CAM-B3LYP predicts that Ba6ZrSe5S3 in Fmm2 (remark: doubtful: it includes the strain energy of another functional's geometry) has an alloy formation enthalpy from the Fm-3m parent compounds Ba6ZrS8 and Ba6ZrSe8 of 8.611 meV per atom.
DFT-HSE06 gives Ba6ZrSe6S2 in I4/mmm (remark: doubtful: it includes the strain energy of another functional's geometry) an alloy formation enthalpy from the Fm-3m parent compounds Ba6ZrS8 and Ba6ZrSe8 of 8.436 meV per atom.